DFT results

Rh2SiZr [No. 63] by PBEsol → resistivity of a square wire of width 8 nm at room temperature 35.3 uOhm cm
AlSi3W2 [No. 99] by PBEsol → resistivity of a square wire of width 8 nm at room temperature 35.5 uOhm cm
Ni2TiAl [Fm-3m] by PBEsol → resistivity of a square wire of width 8 nm at room temperature 48.4 uOhm cm
N3ScZr2 [No. 71] by PBEsol → resistivity of a square wire of width 8 nm at room temperature 18.3 uOhm cm